DFT results

crystal & case & functional & remark & log10(k$_{1}$/s⁻¹), forward step, T = 200 °C & log10(k$_{1}$/s⁻¹), forward step, T = 300 °C & log10(k$_{1}$/s⁻¹), forward step, T = 400 °C \\
\hline
reaction Ir(EtCp)(CO)2* → Ir(cyclo[C(CHCH3)CHCHCHCH])(CO)2* + H* on Ir(111) precovered with 5.6 NH per nm² & A = 1.61 nm² & harmonic transition-state theory on rev-vdW-DF2 & this method missed its lab check on clean surfaces' barriers; the layer rearranges into a higher form than its reference, and a lower one may exist; an adsorbate's ring lies on the surface, and has nearly left its metal; the layer has a lower arrangement that the search missed; the search may have missed a lower arrangement of the layer; may be too fast, as any rise to the separated fragments isn't counted & 6.9 & 7.9 & 8.7 \\